formula	system	functional	remark	Cl-for-Al substitutional energy with μ(Cl) = E(HCl, gas) − ½E(H₂, gas) and μ(Al) = E(solid Al) per atom [eV]	E_segr from a like site at 5.5 Å depth to this site (negative if exothermic) [eV]
chlorine incorporated at one aluminum lattice site in the surface plane of Al-terminated gamma-phase TiAl(110)	planes indexed using the cell with four atoms, the chlorine atom shifts off its site when relaxed	RPBE on rescaled rev-vdW-DF2 geometries	the same calculation in rev-vdW-DF2 missed its lab check on pure metals	-0.04	-2.90